Calculated properties

Calculations on the (101) surface of L10 NiFe (P4/mmm) (4.1 Å film) with SevenNet-0 (machine-learned potential) yield a surface energy of 1.7 J/m^2.

Calculations on BiAl3AsSb (P3m1) with HSE06 yield a calculated band-gap energy of 0.5 eV.

With RPBE, we obtain for GaB4P5 (Cm) a calculated maximum bandgap in the neighbourhood of the Fermi energy of 0.660 eV and a calculated E_LUMO − E_HOMO of 0.660 eV.

Calculations on the (100) facet of thorium oxyselenide (P4/nmm) (4.0 Å thick film) with LDA (remark: doubtful: it includes the strain energy of another functional's geometry) yield a surface energy of 0.8 J/m^2.

With PBE+D4, we obtain for a sheet of BiSbTe3 (P21/m) (number of layers: 1) a valence band maximum below the vacuum level of 5.1 eV.

Calculations on Mg4ZrGeO8 (I-4) with LDA (remark: doubtful: it includes the strain energy of another functional's geometry) yield a formation energy per atom of -2.8 eV atom⁻¹.

Calculations on a sheet of ordered HfSnS1.5Se2.5 (Cm) (number of layers: 1) with PBE+D3(BJ) yield an electron effective mass of 0.59 m₀.

Calculations on the (11-20) facet of AlInNSb (P3m1) (5.9 Å thick film) with PBE (remark: doubtful) yield a workfunction of 4.8 eV.

With SevenNet-l3i5+D3(BJ) (machine-learned potential), we obtain for the (100) facet of ZnNaP (P4/nmm) (6.0 Å thick film) a surface energy of 0.7 J/m^2.

Calculations on the neutral V_Te defect (site 6 of 6) in ordered Cd0.5Hg0.5Te (Cm) (36-atom host supercell, chemical potentials taken from the elemental phases) with r2SCAN yield an E_f of 1.7 eV.

With PBE, we obtain for the (110) facet of hafnium silicate (F-43m) (8.7 Å thick film) an average nearest-neighbor distance of 1.677 Å, a height difference between the highest and lowest nuclei in the film of 8.705 Å and a shortest nearest-neighbor distance of 1.548 Å.

Calculations on a sheet of 3R-tantalum disulfide (number of layers: 1) with PBE+D3(BJ) yield a cleavage energy Ecl of 0.5 J/m^2.